Q: What does WC give for a freestanding sheet of ZrPtS$_{2}$Se$_{2}$ (remark: doubtful)?
A: The electron affinity is 4.83 eV.